DFT results

Calculations on KSbF6 (space group Cmcm) with DFT (PBE) yield a computed energy band gap of 5.3 eV.
With r2SCAN meta-GGA, we obtain for orthorhombic TiBeP (space group Pnma) a computed energy band gap of 0.0 eV.